DFT results

LDA gives the (11-20) face of InGaAlSb3 (space group P3m1, no. 156) (9.0 Å thick layer) an ionization energy of 4.77 eV.

LAK predicts that the (11-20) face of AlBN2 (space group P3m1, no. 156) (4.3 Å thick layer) has an ionization energy of 5.15 eV.